[PBE+D3(BJ)] Sb2STe2 in R3m, sheet, 3 layers: cleaving energy = 0.59 J/m²
[r2SCAN meta-GGA] ordered Pb2SnSe0.5S0.5Te2 in Cm (remark: doubtful): direction-averaged hole mass mh (harmonic mean) = 0.157 m₀
[r2SCAN meta-GGA] Ti2TaNbRu4 in P4/mmm, Hf substituting for Ti (site 1 of 2), 12.5% Hf: cell length a = 4.418 Å, lattice parameter c = 6.261 Å, average of the 8 shortest interatomic distances from the doping site = 2.739 Å, per-atom volume change ΔV/V0 = 0.933 %
[PBE+D3(BJ)] ordered Hf0.5Zr0.5Cl3 in P-31m: cell length a = 6.328 Å, lattice parameter c = 5.981 Å, crystal density = 3.863 g/cc, ⟨dNN⟩ = 2.515 Å, Zr–neighbour distance averaged over the 6 closest atoms = 2.552 Å
[DFT (PBEsol)] wurtzite AlN, Se incorporated on the N sublattice, 1-in-18 doping, with +0.75% equibiaxial strain parallel to (0001) (remark: doubtful): total spin moment per cell = 0.333 μB, maximum spin magnetic moment on a single atom = 0.008 μB
[DFT (PBE)] HfWC in P3m1, (11-20) surface, 7.8 Å film: specific surface energy = 2.93 J/m²
[r2SCAN meta-GGA] rock-salt ZrN (001), 11.4 Å thick (remark: doubtful: the k-mesh, or the interpolation on it, may be too coarse): workfunction = 2.16 eV [observed: ZrN (Fm-3m): work function = 3.9 eV]
[DFT (PBEsol)] ordered Mg0.2Cd0.6Zn0.2Te in R3m: cell length a = 4.521 Å, lattice parameter c = 55.53 Å, crystal density = 5.397 g/cc, ⟨dNN⟩ = 2.749 Å, shortest nearest-neighbor distance = 2.633 Å
[DFT (PBE)] MoS2, neutral missing S atom in a sheet, with -2.4% equibiaxial in-plane strain applied to a 36-atom cell: E_vac − E_CBM = 4.62 eV
[DFT (PBEsol)] ordered Ba0.75Sr0.25SnO3 in Pmm2: me* = 0.27 m₀
[GFN1-xTB (tight binding)] B4P3N in P63mc: polycrystalline longitudinal sound velocity = 11.73 km s⁻¹, transverse sound velocity vt of the polycrystalline aggregate = 7.356 km s⁻¹, elastic-constant Debye temperature TD = 1109 K
[WC] VCoSi in F-43m, neutral vanadium on the Co site, vs. pure elements, 24 atoms/cell (remark: doubtful: it includes the strain energy of another functional's geometry): E_f = 4.17 eV
[DFT-LDA] HgTi3 in Pm-3m, Zn substituting for Hg, 1 in 8: substitution energy = 0.04 eV
[RPBE] SrAl4 (100) in I4/mmm, 8.9 Å thick (remark: doubtful): average DOS within approximately ±0.2 eV of the Fermi level = 0.418 states/eV per atom
[DFT-LDA] LaCoCuSi2 in I-4m2: average DOS within approximately ±0.4 eV of the Fermi level = 0.704 states/eV per atom, spin polarization near the Fermi level = -23.91 %, maximum spin magnetic moment on a single atom = 0.627 μB
[rev-vdW-DF2] ordered Sn0.5Ge0.5Bi2Te4 in C2/m, 2D sheet, 1-layer-thick film: ΔHf = -0.17 eV atom⁻¹
[DFT (PBEsol)] InGaAlN3 (100) in P2_1, 9.8 Å thick: ionization energy = 5.57 eV
[DFT (PBE)] CaCdSSe in Pmm2: cell length a = 4.387 Å, cell length b = 4.477 Å, lattice parameter c = 6.215 Å
[r2SCAN meta-GGA] CdS (10-10) in P6_3/mmc, 6.6 Å thick: E_vac − E_CBM = 4.66 eV [observed: CdS (P63mc): electron affinity = 4.5 eV (approximate value)]
[DFT (PBEsol)] ordered InBr0.5I0.5 in C2/m: me* = 0.18 m₀
[DFT (PBE)] ordered Sn0.1Ge0.9 in Cm: cell length a = 13.72 Å, cell length b = 4.147 Å, lattice parameter c = 10.14 Å
[DFT (PBE)] Co3Ge2 in P-6m2, (11-20) surface, 5.9 Å film: average DOS within approximately ±0.2 eV of the Fermi level = 1.085 states/eV per atom, spin polarization near the Fermi level = -49.25 %, maximum spin magnetic moment on a single atom = 1.130 μB
[MACE-MPA-0+D3(BJ) (machine-learned potential)] InAl2P3 in Imm2, neutral missing Al atom, vs. pure elements, 30 atoms/cell: E_f = 3.83 eV
[MS2] TiPdSi2 (100) in P2_1/m, 9.7 Å thick: calculated band gap = 0.00 eV